Calculated properties

the (100) FeTi4 surface (I4/m, tetragonal) (14.1 Å thin film) was studied in PET-OMat-S (machine-learned potential), where its surface energy σ equals 2.0 J/m^2.
Within r2SCAN, the (100) surface of Hf2PdCu2 (P4/mbm) (3.4 Å film) is found to have a surface energy σ of 1.9 J/m^2.
Within HSE06, the (10-10) Ga3PdSc2 surface (P63/mmc, hexagonal) (4.6 Å thin film) (remark: doubtful: it includes the strain energy of another functional's geometry) is found to have a surface energy σ of 1.2 J/m^2.
Within MACE-MPA-0 (machine-learned potential), the (001) LuGdO3 surface (Pnma, orthorhombic) (5.6 Å thin film) is found to have a surface energy σ of 1.3 J/m^2.